{"formula": "α-quartz SiO2", "sg": "P3221", "case": "Hg on Si's site, net spin 0 μB at charge 0 and 1 μB at charge -1, in a metastable form at charge 0", "xc": "HSE06", "mass-weighted displacement ΔQ between the charge states (0/-1) [amu^½ Å]": 10.45, "largest displacement of an atom between the charge states (0/-1) [Å]": 0.59}
{"formula": "the reaction H2* → 2 H* on Ir(111) precovered with 1.2 (MeCp) per nm²", "case": "1.61 nm² cell", "xc": "rev-vdW-DF2", "remark": "a stray imaginary mode, so a lower structure may lie near; the saddle is mainly another motion than the bond's breaking", "H-H distance in the transition state (breaking bond) [Å]": 0.77, "magnitude of the transition state's imaginary frequency (rigid slab) [cm-1]": 356, "net Bader charge on the adsorbate in the transition state [e]": 0.01, "zero-point correction to the forward barrier [eV]": -0.01}
{"formula": "(0001) surface of β-Si₃N₄ with 6.0 OH and 6.0 NH groups per square nanometre", "case": "reaction O-[C4H12NSi]* + MoO2Cl2 → O-MoOCl2(O[C4H12NSi])* at a full inhibitor layer of bis(dimethylamino)dimethylsilane (bound by SiMe2(NMe2)2 + H* → SiC4H12N* + C2H7N; 2.0 per nm²), less one molecule per cell,, A = 1.50 nm², P = 10 Pa", "xc": "transition-state theory on optB88-vdW//r2SCAN+rVV10", "remark": "not checked against measurements; the slab has a lower form; with estimated vibrations", "log10 of the rate constant of the reaction from the adsorbed state in s⁻¹ (400 °C)": -4.6}
{"formula": "adlayer of atomic Si on Si-terminated IrSi(011) (axes b < a < c)", "case": "supercell area of 1.57 nm²", "xc": "optB88-vdW//rev-vdW-DF2", "remark": "not checked against measurements", "mean formation energy per adsorbate (0.6 per nm², against SiH4(g) and H2(g)) [eV]": -0.59, "mean formation energy per adsorbate (2.5 per nm², against SiH4(g) and H2(g)) [eV]": -0.55, "mean formation energy per adsorbate (7.6 per nm², against SiH4(g) and H2(g)) [eV]": -0.42, "mean formation energy per adsorbate (10.2 per nm², against SiH4(g) and H2(g)) [eV]": -0.35, "mean formation energy per adsorbate (12.7 per nm², against SiH4(g) and H2(g)) [eV]": -0.28, "mean formation energy per adsorbate (16.5 per nm², against SiH4(g) and H2(g)) [eV]": -0.17}
{"formula": "elementary step CHNH* + * → CNH* + H* on Co(0001)", "xc": "harmonic transition-state theory on r2SCAN+rVV10//rev-vdW-DF2", "remark": "the same calculation in rev-vdW-DF2 missed its lab check on barriers", "log10 of the forward rate constant in s⁻¹ (200 °C)": 3.2, "log10 of the forward rate constant in s⁻¹ (300 °C)": 5.0, "log10 of the forward rate constant in s⁻¹ (400 °C)": 6.3, "log10 of the backward rate constant in s⁻¹ (300 °C, per site at unit coverages)": 5.2}
{"formula": "second transition state in the aqueous cleavage of the Si-O bond of Si(CH2SiH3)(OH)2-OSiH3 (a cluster model of a low-k film or a silane's monolayer) by HF with H3O⁺", "case": "3 further explicit waters, etchant at 1 mol/L, its parts already together, associative path; at this point: H transfer", "xc": "B3LYP-D4/C-PCM", "Si-O distance (bond to the leaving group) [Å]": 1.652, "magnitude of the imaginary frequency [cm-1]": 392}
{"formula": "additional F atom in a-Ta₄N₅", "case": "one cell, deepest site, neighbors: Ta (2.08 Å), Ta (2.27 Å), Ta (2.30 Å), ZPE excluded", "xc": "PBEsol on rescaled r2SCAN geometries", "remark": "not checked against measurements; a most stable site has a host atom moved to another place, and a lower one may have been missed; a learned potential made the glass", "solution energy at the most stable site (per atom, from F2 gas) [eV]": -4.06}
{"formula": "pristine α-Al₂O₃(0001)", "case": "ordered monolayer of the thiol C6H5F9S (R-SH → RS* + H*, R = 1H,1H,2H,2H-perfluorohexyl, H* on a surface anion), areal density 2.56 nm⁻², 1-molecule supercell", "xc": "rev-vdW-DF2", "remark": "not checked against measurements", "reaction energy per molecule (from the uncoated surface and the gas, negative if favourable) [eV]": -2.21, "reaction energy per area (from the uncoated surface and the gas, negative if favourable) [eV/nm²]": -5.6}